First-principles data

[PBE+D3(BJ)] Li2Be2AsSb (P-6m2): heat of formation = -0.25 eV atom⁻¹
[PBE] SnCdSe2, atomically thin sheet: heat of formation = -0.36 eV atom⁻¹
[PET-OMAD-S+D3(BJ) (machine-learned potential)] WMoS2Se2 (P-6m2, #187): heat of formation = -0.83 eV atom⁻¹
[r2SCAN] Y2ScAlN4 (Cm, #8): heat of formation = -1.69 eV atom⁻¹
[r2SCAN+D3(BJ)] TlGaSSe (P-6m2, #187) (remark: doubtful: it includes the strain energy of another functional's geometry): heat of formation = -0.45 eV atom⁻¹
[TPSS] PdAgSn8 (C222, #21) (remark: doubtful: it includes the strain energy of another functional's geometry): heat of formation = -0.16 eV atom⁻¹
[MACE-MPA-0 (machine-learned potential)] MnCrGe2 (Fm-3m, #225): heat of formation = 0.11 eV atom⁻¹
[r2SCAN] LuNiP (F-43m, #216): heat of formation = -1.04 eV atom⁻¹
[LDA] SnSi7C8 (Pm, #6): heat of formation = -0.06 eV atom⁻¹
[MACE-MPA-0 (machine-learned potential)] CaNi2Se4 (Fd-3m, #227): heat of formation = -0.48 eV atom⁻¹
[PBE] SrLuAl4Ge4 (P2/m, #10): heat of formation = -0.35 eV atom⁻¹
[LDA] Mn2NiCd (P4/mmm, #123): heat of formation = 0.39 eV atom⁻¹
[r2SCAN] KCrAs (P4/nmm, #129) (remark: doubtful: it includes the strain energy of another functional's geometry): heat of formation = -0.33 eV atom⁻¹
[r2SCAN] YPbPSe (P4/mmm, #123) (remark: doubtful: it includes the strain energy of another functional's geometry): heat of formation = -1.18 eV atom⁻¹
[PBE] Sr3HfSnO7 (I4mm, #107) (remark: doubtful: it includes the strain energy of another functional's geometry): heat of formation = -2.76 eV atom⁻¹
[PET-OMat-S+D3(BJ) (machine-learned potential)] In5GaN6 (P31m, #157): heat of formation = -0.13 eV atom⁻¹
[PET-OMat-S+D3(BJ) (machine-learned potential)] PbTiI6 (R3, #146): heat of formation = -1.00 eV atom⁻¹
[PBE+D3] Zn4SnGeSi2N8 (P1) (remark: doubtful: it includes the strain energy of another functional's geometry): heat of formation = -0.45 eV atom⁻¹
[vdW-DF-cx] HgPSe3 (C2/m): heat of formation = -0.16 eV atom⁻¹
[PBE] In2GaAlP4 (P3m1): heat of formation = -0.34 eV atom⁻¹
[PET-OMat-S (machine-learned potential)] MnFe2Pt2Co7 (Pmm2, #25): heat of formation = -0.06 eV atom⁻¹
[AM05] In2Al2PBi3 (Pmm2, #25) (remark: doubtful: it includes the strain energy of another functional's geometry): heat of formation = 0.01 eV atom⁻¹
[PBE] VW2CN2 (Cm, #8) (remark: doubtful: it includes the strain energy of another functional's geometry): heat of formation = -0.55 eV atom⁻¹
[PET-MAD-S 1.6 (machine-learned potential)] In2NP (P4/mmm): heat of formation = 0.30 eV atom⁻¹
[PBE] LuMn6Al6 (Immm): heat of formation = -0.25 eV atom⁻¹
[PET-MAD-S 1.6 (machine-learned potential)] AgBeAs (P63/mmc, #194): heat of formation = 0.09 eV atom⁻¹
[PET-OMAD-S (machine-learned potential)] Ge2Ga2Se5 (P-3m1, #164) (remark: doubtful: it includes the strain energy of another functional's geometry): heat of formation = -0.35 eV atom⁻¹
[PBE] YFe2ZnP3 (Cmcm, #63): heat of formation = -0.52 eV atom⁻¹
[r2SCAN] strontium stannate (Imma, #74) (remark: doubtful: it includes the strain energy of another functional's geometry): heat of formation = -2.47 eV atom⁻¹
[PBE+D3] CdCl2-type cadmium(II) bromide (R-3m, #166): heat of formation = -1.06 eV atom⁻¹; vs lab value: formation enthalpy -316.2 kJ/mol (C19, 298.15 K)
[PBE] LaCo5P3 (Cmcm, #63): heat of formation = -0.81 eV atom⁻¹
[PBE] NbSnS4, atomically thin sheet: heat of formation = -0.64 eV atom⁻¹